Q: What does PW91 give for willemite-II silicon nitride (No. 220)?
A: The calculated smallest direct gap is 4.227 eV.
In experiments on Si3N4 (c (cubic), Fd-3m), the band gap is 4.8 eV.

Q: What does PBE give for hexagonal sodium antimonide (remark: without LO-TO splitting)?
A: The highest zone-center phonon is 208 cm-1.